## Ca<sub>5</sub>GaGe<sub>2</sub> in I4/mcm, No. 140
PBEsol+D3(BJ) results
density of states within about 0.4 eV of the Fermi energy: 0.643 states/eV per atom

## Y2IrSi2 in C2/m, Ni substituting for Si (next to 1 Ir, 1 Si and 7 Y), 1 in 12
DFT (PBEsol) results
remark: doubtful: the average over energy may be far from the value at the Fermi level itself, and can even change the other way
density of states within about 0.4 eV of the Fermi energy: 0.613 states/eV per atom

## V3WC4 in Fmm2
DFT (PBEsol) results
density of states within about 0.4 eV of the Fermi energy: 0.810 states/eV per atom
mixing energy relative to VC and WC in the P-6m2 structure: 11.87 meV per atom

## Nb<sub>8</sub>V in I4/mmm, No. 139, W<sub>Nb</sub> defect (14-fold site), x_W = 12.5%
DFT-LDA results
density of states within about 0.4 eV of the Fermi energy: 1.294 states/eV per atom

## La<sub>5</sub>In<sub>3</sub> in C2/c, No. 15, neutral V<sub>In</sub> defect (next to 2 In and 8 La), 32-site supercell
r²SCAN+SOC results
density of states within about 0.4 eV of the Fermi energy: 1.073 states/eV per atom

## Mg<sub>2</sub>InBi in P4/mmm, No. 123, P<sub>Bi</sub> defect, substituted fraction x = 1/8
rev-vdW-DF2 results
density of states within about 0.4 eV of the Fermi energy: 0.397 states/eV per atom

## B2 PdAl in Pm-3m, No. 221, Nb<sub>Al</sub> defect, substituted fraction x = 1/16
DFT (PBEsol) results
density of states within about 0.4 eV of the Fermi energy: 0.445 states/eV per atom

## Ta4AlC3 in P63/mmc
TM results
density of states within about 0.4 eV of the Fermi energy: 0.311 states/eV per atom

## Ru<sub>3</sub>RhAl<sub>4</sub> in P4/mmm, No. 123
AM05 results
remark: doubtful
density of states within about 0.4 eV of the Fermi energy: 0.585 states/eV per atom

## Y<sub>5</sub>Pt<sub>2</sub>Ag in Fmmm, No. 69
HSE06 hybrid DFT results
density of states within about 0.4 eV of the Fermi energy: 0.819 states/eV per atom

## MgRh4ZnGa2 in P4/mmm
r²SCAN+rVV10 results
density of states within about 0.4 eV of the Fermi energy: 0.286 states/eV per atom

## BaPt<sub>2</sub>Al<sub>2</sub> in P4/nmm, No. 129, neutral Pt<sub>i</sub> defect, 30-site supercell
optB88-vdW results
density of states within about 0.4 eV of the Fermi energy: 0.507 states/eV per atom